Compound; Case; Theory; Result
zinc blende ZnO with Li on 8.33% of the cation sites and compensating vacancies on 4.17% of the O sites; stress-free, one quasi-random Zn44Li4O46 cell; r²SCAN+rVV10; "effective coordination number of Zn 3.9; mean bond length of Zn 1.957 Å; effective coordination number of Li 3.2; mean bond length of Li 1.886 Å; effective coordination number of O 4.0; mean bond length of O 1.952 Å"
Li+In co-substituted rocksalt ZnO (cation-site fractions: 25% Li, 25% In); stress-free, one quasi-random Zn24Li12In12O48 cell; r²SCAN+rVV10; "effective coordination number of Zn 5.7; mean bond length of Zn 2.130 Å; effective coordination number of In 5.9; mean bond length of In 2.162 Å; effective coordination number of Li 5.3; mean bond length of Li 2.167 Å"
wurtzite ZnO with Cd on 8.33% of the cation sites; (0001) film at -3% biaxial strain, one quasi-random Zn44Cd4O48 cell; r²SCAN+rVV10; "effective coordination number of Zn 4.0; mean bond length of Zn 1.952 Å; effective coordination number of Cd 4.0; mean bond length of Cd 2.148 Å; effective coordination number of O 3.9; mean bond length of O 1.960 Å"